First-principles data

Formula & Symmetry & Theory & Remark & Formation energy referenced to the Cm phases of Ga$_{2}$AlAsTe$_{3}$ and Ga$_{2}$AlAsS$_{3}$ [meV per atom] \\
\hline
monoclinic Ga$_{2}$AlAsTeS$_{2}$ & Cm, #8 & hybrid DFT (HSE06) & doubtful: it includes the strain energy of another functional's geometry & 51.20 \\